Calculated properties

Task: estimate the SevenNet-l3i5 (machine-learned potential) result for RuNiGe2 (Pmn21).
Answer: cell volume per atom 14.5 Å³ per atom